H adatom on Re(0001) by RPBE (remark: the same calculation in r2SCAN+rVV10 missed its lab check on barriers) → surface migration energy by the hopping mechanism, easiest direction 0.183 eV
hexagonal La2O3 (space group P-3m1), Al on La's site next to interstitial O, charge +1, spin 1/2, about C1 symmetry, nucleus: La with 7 O at 2.34 to 2.72 Å, 4.79 Å from the atom with the most spin by HSE (remark: the isotropic part lacks core polarization) → A_iso(¹³⁹La) 16.7 MHz, axial component T of the ¹³⁹La A-tensor (A∥ = a_iso + 2T) 3.66 MHz
Cu (space group #225), freestanding 1.07-nm-thick (100)-oriented thin film, 6 atomic layers, with 7.8 N atoms/nm² adsorbed in an ordered layer on the top face by r²SCAN (remark: the adsorbed layer is unstable against desorbing as molecules) → optimized spacing between layers 1 and 2, counted from the top surface 1.932 Å, optimized spacing between layers 2 and 3, counted from the top surface 1.799 Å, optimized spacing between layers 3 and 4, counted from the top surface 1.801 Å
β-Si₃N₄(0001) terminated with 6.0 NH₂ and 6.0 NH groups per nm², reaction N-SiH2(NEt2)* + NH2 → N-SiH(NH2)(NEt2)* + H (ligand's substitution by a radical; following N-H* + SiH2(NEt2)2 → N-SiH2(NEt2)* + HNEt2; the grafted Si is bonded to one NH of the surface), 1.50 nm² cell by HSE06-D3(BJ)//r2SCAN+rVV10 with a CCSD(T) cluster correction (remark: not checked against measurements; an electron probably moves on adsorption; the surface has already gained unpaired spins) → adsorption energy before reaction (negative if bound) -0.39 eV
amorphous ZrF4, reaction ZrH* + F* + SiH4(g) → ZrH2* + SiH3F(g) at a top Zr atom (originally bonded to 6 F), 1.39 nm² cell by r2SCAN+rVV10 (remark: not checked against measurements; one site of one small amorphous model) → reaction energy of the ligand's uptake 0.94 eV
ordered GeSe₀.₂₅S₀.₇₅ (space group #2), Cu atom occupying a Ge lattice site (Cu_Ge), an ordered alloy, on the 2i site with 2 S + 1 Se neighbours at a mean 2.48 Å by r2SCAN+rVV10 with HSE06 band edges (remark: this method missed its lab check) → highest stable charge state 0.00 e
bixbyite In₂O₃, F in an interstitial position (Fᵢ), net spin 1 μB at charge 0 and 0 μB at charge -1 by HSE (remark: one vibration describes it poorly; from an extrapolated curve; such values missed their lab check) → Huang–Rhys factor in charge state 0, starting from the geometry of charge state -1 54
vacant O site near the boundary between Al₂SiO₅ and GaN(0001), 3.0 Å into the amorphous Al2SiO5 from interface 1, the Ga face, (0001), of GaN against Al2SiO5, total charge 0, reaction: the O vacancy + H2 → 2 H on its cations by HSE06 + transition-state theory with a kT/h prefactor (remark: one path at one site in one model; may include a change elsewhere in the stack; not checked against measurements) → base-10 logarithm of the zero-point-corrected forward rate in s⁻¹ at 125 °C 3.0, base-10 logarithm of the zero-point-corrected forward rate in s⁻¹ at 400 °C 7.3, log10(k_rev/s⁻¹) with zero-point energy correction at 125 °C -3.3, log10(k_rev/s⁻¹) with zero-point energy correction at 400 °C 3.6
amorphous In-Zn oxide (In:Zn = 2:1), Zn atom (with a share of the trapped electrons; neighbours O at 1.96, 1.99 and 2.08 Å; nearest metal In at 2.82 Å; 4.08 Å from the defect) at interstitial H (charge -1; as a hydroxyl; nearest metals Zn at 2.5 Å, In at 2.5 Å, Zn at 2.5 Å, In at 2.9 Å and Zn at 3.1 Å) by HSE06 ΔSCF on r2SCAN geometries (remark: not checked against measurements; a learned potential made the glass; it may ionize in a larger cell; metals trap two of the electrons, and in HSE06 such forms are almost never as stable as charge +1; without the cell's charged background, about 0.2 eV higher per unit of positive charge) → zinc 2p core-level binding energy minus its mean value in the film without defects -0.15 eV
cubic zinc-blende GaN with 4.17% of the cations substituted by Dy, stress-free, one quasi-random Ga46Dy2N48 cell by GGA-PBEsol (remark: not checked against measurements) → energy relative to the wurtzite phase 17.2 meV per formula unit
gaseous Ir(MeCp)(C2H4), name: (ethylene)(methylcyclopentadienyl)iridium by binary-encounter-Bethe (BEB) theory on G0W0 levels//ωB97X-D3(BJ) (remark: not checked against measurements) → electron-impact TICS at 50 eV 28.7 Å², electron-impact TICS at 70 eV 29.7 Å², electron-impact TICS at 100 eV 28.5 Å², electron-impact TICS at 200 eV 22.3 Å², electron-impact TICS at 500 eV 12.9 Å², electron-impact TICS at 1000 eV 7.81 Å²
amorphous-phase Ga₂O₃, O atom (bonded to 3 Ga; 2.84 Å from the defect) at an O vacancy holding one H (charge +1; as H on metal; the missing O was bonded to 3 Ga; nearest metals Ga at 1.9 Å, Ga at 2.2 Å, Ga at 2.2 Å, Ga at 3.2 Å and Ga at 3.4 Å) by HSE06 on r2SCAN geometries (remark: such values missed their lab check; a learned potential made the glass; the sign means little, as η is near 1) → C_Q(¹⁷O) 4.87 MHz
Sb at the Σ9 symmetric tilt boundary with GB plane (221) and tilt axis [11̄0] in bcc Mo, one solute atom per 0.89 nm² by RPBE (remark: the same calculation in r2SCAN missed its lab check) → segregation energy at the most stable site, relative to a substitutional site in bulk Mo (negative = favorable segregation) -1.13 eV
Al₂O₃(0001) (α phase, clean surface), ordered monolayer of the thiol C18H38S (R-SH → RS* + H*, R = octadecyl, H* on a surface anion), 5.11 molecules per nm², 1 per cell by rev-vdW-DF2 (remark: not checked against measurements) → monolayer formation energy per molecule from the uncoated substrate and the vapor (negative values favorable) -2.78 eV, ΔE_rxn per unit area (vs uncoated surface + gas, negative if exothermic) -14.2 eV/nm²
GaN, Fe–H complex (Fe_Ga–Hᵢ), net spin 5 μB at charge +1 and 4 μB at charge 0, in a metastable form at charge 0 by HSE (remark: a lower electronic state was found; such values missed their lab check) → full width at half maximum of the emission band at 0 K for electron capture at charge +1 0.45 eV, FWHM at 0 K of the luminescence from hole capture by a centre of charge 0 0.36 eV
reaction Ru(C6H6)* + O* → Ru(cyclo[CCHCHCHCHCH])* + OH* on Ru(10-15) by harmonic transition-state theory on optB88-vdW//rev-vdW-DF2 (remark: the same calculation in rev-vdW-DF2 missed its lab check on barriers; an adsorbate's ring lies on the surface, and has nearly left its metal) → common logarithm of the rate constant of the back reaction in s⁻¹ per site, at 300 °C and unit coverages 1.3
Zn-decorated coherent Ir(111)/Ru(0001) interface, substituting for Ir 1.1 Å from the interface plane, one solute atom per 0.77 nm², matched at 1:1 surface cells, rotated by 0°, Ru strained by 0.5% and 0.5% by r²SCAN (remark: not checked against measurements; an idealized interface, with no sites tried inside the Ru) → segregation energy relative to a substitutional site in bulk Ir (negative = favorable segregation) 0.38 eV
α-cristobalite SiO2(101) with 4.9 single silanols per nm², etch step (*O)3SiF + H2O(g) → (*O)2SiF(OH) + *OH (H2O breaking the Si-O back bond; biaxially strained by +2%), 1.70 nm² cell by transition-state theory on r2SCAN+rVV10 (remark: this method missed its lab check on barriers; a higher saddle may lie on the way) → log10(r/s⁻¹) for barrier crossing per vacant site from the gas at 1 Torr and 250 °C -6.4, log10(r/s⁻¹) for barrier crossing per vacant site from the gas at 1 Torr and 600 °C -2.9, log10 of the elementary-step rate constant in s⁻¹ from the adsorbed state at T = 25 °C -13.1, log10 of the elementary-step rate constant in s⁻¹ from the adsorbed state at T = 250 °C -2.1, log10 of the elementary-step rate constant in s⁻¹ from the adsorbed state at T = 600 °C 3.7
a single Fe adatom on Au(111) by transition-state theory on PBEsol with r2SCAN+rVV10's prefactor (remark: the same calculation in r2SCAN+rVV10 missed its lab check on barriers) → site-to-site jump frequency per path along the easiest direction at 25 °C 3.1e+10 s⁻¹, site-to-site jump frequency per path along the easiest direction at 100 °C 7.8e+10 s⁻¹
elementary step CH₂C* + * → CHC* + H* on Ni₂Al₃(101̄1) with Al termination by r2SCAN+rVV10//rev-vdW-DF2 (remark: not checked against measurements) → reaction energy with each species adsorbed separately 0.63 eV
bond scission in adsorbed CH₃CH(CH₃)NH₂ yielding CH₃CH(CH₃)NH* + H* on the Ni/Si termination of NiSi(010) (Miller indices for b < a < c) by rev-vdW-DF2 (remark: this method missed its lab check) → forward activation barrier from the adsorbed reactant 0.68 eV, ETS relative to the gas-phase reactant -0.86 eV
TiSi (space group #62), Ta atom occupying a Si lattice site (Ta_Si) by r²SCAN → partial charge on tantalum from Bader analysis -0.36 e, local magnetic moment on Ta 0 μB, Ω_rel 10.0 Å³, closest Ta-Si contact 2.56 Å, closest Ta-Ti contact 2.56 Å
amorphous indium zinc oxide with an atomic In:Zn ratio of 1:5, In atom (bonded to 5 O; to 6 O without the defect; 2.35 Å from the defect) at an O vacancy (charge +2; the missing O was bonded to 3 In and 1 Zn; nearest metals In at 2.3 Å, In at 2.4 Å, In at 2.7 Å, Zn at 2.8 Å and Zn at 3.2 Å) by LAK on r2SCAN geometries (remark: such values missed their lab check, which had only other elements; a learned potential made the glass) → C_Q (e²qQ/h) of ¹¹⁵In -234 MHz
4H-SiC(0001) surface with every top-layer Si capped by one H, after 3.1 H per nm² are exchanged for Br, 0.98 nm² cell by HSE06//r2SCAN+rVV10 (remark: on the hexagonally stacked one of this polytype's two terraces; r2SCAN+rVV10 missed its lab check on level shifts) → E_VBM − E_vac for the upper half of the slab -7.16 eV, LUMO energy of the top half of the slab with respect to the vacuum level -3.50 eV
TiSi2 (space group Cmcm), Hf migration by the vacancy mechanism, on Ti's site, paired with a vacancy of Ti, axes a < c < b by PBEsol on r2SCAN geometries (remark: the same calculation in r2SCAN missed its lab check) → Ea for diffusion at constant cv 5.68 eV
gaseous SnH(vinyl), name: hydrido(vinyl)tin by binary-encounter-Bethe (BEB) theory on G0W0 levels//ωB97X-D3(BJ) (remark: not checked against measurements) → electron energy at which the ionization cross section peaks 58 eV
yttrium-doped AlN, hexagonal BN-like polymorph with planarity enforced, 8.33% cation-site doping, clamped to the wurtzite phase's (0001) plane at +1% biaxial strain, one quasi-random Al44Y4N48 cell by r2SCAN+rVV10 → volume per cation site 19.75 Å³, axial ratio 1.395, half the trace of the in-plane stress tensor (tensile positive) -23.6 GPa
reaction Sc(N(CH3)2)3(g) + SiH3N(CH3)2(g) → ScSi(s) + 4 CH3NCH2(g) + 7/2 H2(g) by ωB97M(2) with measured sublimation enthalpies and rev-vdW-DF2's formation energy of the solid (remark: the same calculation in ωB97M-V missed its lab check) → ΔH_rxn(298 K) 3.52 eV
ordered Hf₀.₅Zr₀.₅O₂ (space group #7), Ta atom occupying a Hf lattice site (Ta_Hf), net spin 2 μB at charge -1 and 1 μB at charge -2 by r²SCAN (remark: one charge is never the lowest (negative U); such energies were too low in their lab check) → vertical defect-to-conduction-band transition energy, initial charge -2 1.56 eV
amorphous indium gallium oxide with an atomic In:Ga ratio of 2:1, O atom (bonded to 3 In; 2.71 Å from the defect) at an O vacancy (charge +2; the missing O was bonded to 3 In; nearest metals In at 2.2 Å, In at 2.3 Å, In at 2.5 Å, In at 3.4 Å and In at 3.4 Å) by HSE06 on r2SCAN geometries (remark: such values missed their lab check; a learned potential made the glass) → C_Q(¹⁷O) 6.97 MHz
hafnon (HfSiO₄), Sn atom occupying a Hf lattice site (Sn_Hf), charge -1, spin 1/2, about D2d symmetry, nucleus: Hf with 8 O at 2.08 to 2.32 Å, 3.61 Å from the atom with the most spin, mean of 4 alike by DD-PBE0 on HSE06 geometries (remark: this charge is never the stable one) → N↑ − N↓ in the atom's Voronoi cell 0.002 electrons
wurtzite CdS (space group #186), Pt in an interstitial position (Ptᵢ) by DD-RSH-CAM (remark: a lower state may be missing; a further charge may be stable; this method missed its lab check) → highest stable charge state 2 e, lowest stable net charge 0.00 e